Calculated properties

Within PBEsol ΔSCF on HSE06 geometries, an added Al atom (bonded to 4 O at 1.74 to 1.84 Å; 1.2 Å into the orthorhombic Hf0.5Zr0.5O2 from the interface) at an O vacancy with 2 Al in place of Hf and Zr beside it (charge -2; 1.0 Å into the orthorhombic Hf0.5Zr0.5O2 from the interface) in a stack of o-phase Hf0.5Zr0.5O2(100) on an amorphous SiO2 layer (remark: atoms' shifts narrowly missed their lab check; one small model of the interface; the alloy is an ordered stand-in) is found to have a core-level Al 2p binding energy (from the valence band maximum of orthorhombic Hf0.5Zr0.5O2, calibrated to one measured line) of 71.97 eV. An Al atom (bonded to 1 F at 1.71 Å and 3 O at 1.75 to 1.79 Å; bonded to the added F; 3.5 Å into the amorphous Al2O3 from the electrode's outer plane) at interstitial F (2.0 Å into the amorphous Al2O3 from the electrode's outer plane) in a stack of TaN(001)/amorphous Al2O3/TaN(001) with an excess of 4.8 O atoms nm⁻² was studied in r2SCAN ΔSCF (remark: atoms' shifts narrowly missed their lab check; one small model of the interface; the stack has a lower, rebuilt form; the oxide's binding energies are probably too high), where its Al 2p core-electron binding energy (CEBE) from the Fermi level, with one-line calibration to experiment equals 76.02 eV. Within r2SCAN ΔSCF on HSE06 geometries, an added Al atom (bonded to 1 O at 1.70 Å and 2 Si at 2.38 Å; 0.7 Å into the Si from the Si/SiO2 interface at the channel's upper face) at a Si dangling bond (backed by two Si and one O) with Al in place of the Si (charge 0; 0.7 Å into the Si from the Si/SiO2 interface at the channel's upper face) in a stack of HfO2/SiO2 gate stack on Si(001) (remark: atoms' shifts narrowly missed their lab check; one small model of the interface) is found to have an Al 2p BE (vs. Si VBM, calibrated to one measured peak) of 73.34 eV. Within r2SCAN ΔSCF, an Al atom (bonded to 8 Ti at 2.63 to 2.84 Å and 1 Nb at 2.65 Å; bonded to the added Nb; 0.3 Å into the electrode from the electrode's outer plane) at Nb on Hf's site (2.2 Å into the monoclinic HfO2(001) from the electrode's outer plane) in a stack of m-HfO2(001) between two Ti3AlC(001) contacts (remark: atoms' shifts narrowly missed their lab check; one small model of the interface; the stack's own moments are left out) is found to have an Al 2p core-electron binding energy (CEBE) from the Fermi level, with one-line calibration to experiment of 71.32 eV. An added Al atom (bonded to 2 O at 1.71 to 1.84 Å and 2 N at 1.90 to 1.91 Å; 1.0 Å outside the electrode's outer plane) at Al on Ti's site (1.0 Å outside the electrode's outer plane) in a stack of m-phase ZrO2(010) film between TiN(001) contacts with 5.5 added oxygen atoms per square nanometer was studied in LAK ΔSCF on r2SCAN geometries (remark: atoms' shifts narrowly missed their lab check; one small model of the interface; atoms move off their sites; the oxide's binding energies are probably too high), where its Al 2p core-electron binding energy (CEBE) from the Fermi level, with one-line calibration to experiment equals 73.87 eV. An added Al atom (bonded to 5 O at 1.79 to 2.06 Å; 3.3 Å into the monoclinic HfO2(010) from the electrode's outer plane) at Al on Hf's site (3.3 Å into the monoclinic HfO2(010) from the electrode's outer plane) in a stack of monoclinic HfO2(010) between Mo(110) electrodes with 5.6 more O per nm² was studied in r2SCAN ΔSCF (remark: atoms' shifts narrowly missed their lab check; one small model of the interface; atoms move off their sites; the oxide's binding energies are probably too high), where its Al 2p core-electron binding energy (CEBE) from the Fermi level, with one-line calibration to experiment equals 74.80 eV.